Calculated properties

When Mo(C2H5)Cp2Cl adsorbed on Mo(110) is calculated with rev-vdW-DF2 (remark: some starts fell apart, so it may be short-lived), the minimum Mo-Mo bond length between adsorbate and surface is 2.52 Å, the shortest interfacial C–Mo bond, adsorbate C to surface Mo is 2.16 Å, the shortest interfacial Cl–Mo bond, adsorbate Cl to surface Mo is 2.57 Å, the longest molybdenum-carbon bond length in the adsorbate is 2.57 Å, the longest C-C bond length in the adsorbate is 1.53 Å and the longest molybdenum-hydrogen bond length in the adsorbate is 2.16 Å.